First-principles data

PBE0-D3(BJ)//ωB97X-D3(BJ) gives the gas-phase protolysis Si(CH3)3(N(CH3)2) + CH3SH → Si(CH3)2(N(CH3)2)(SCH3) + CH4 (remark: the same calculation in ωB97M-V missed its lab check on activation energies) a Δ‡H at 298 K (singlet PES, referenced to separated reactants) of 182.9 kJ/mol.
ωB97M-V//ωB97X-D3(BJ) gives the insertion SiH(CH3)3(g) + SiF2(g) → CH3SiH(CH3)SiF2CH3(g) (remark: this method missed its lab check on activation energies) a Δ‡H at 298 K (singlet PES, referenced to separated reactants) of 135.2 kJ/mol.